Relaxed structures from a DFT study of the gas-phase protolysis BCl2OCH3 + CH3OH → BCl(OCH3)2 + HCl

They can include metastable forms and fragments. Learned potentials proposed many of the starting structures.

A free molecule (1 B, 2 C, 1 Cl, 6 H and 2 O atoms, singlet), relaxed in ωB97X-D3(BJ):
12
pbc="F F F"
C 1.232 1.059 -1.284
H 0.584 1.521 -2.045
H 2.008 0.46 -1.78
H 1.707 1.856 -0.691
O 0.487 0.18 -0.449
B -0.555 0.591 0.314
Cl -1.083 2.288 0.332
O -1.235 -0.276 1.094
C -0.854 -1.65 1.117
H -1.532 -2.167 1.81
H 0.184 -1.764 1.466
H -0.941 -2.099 0.115
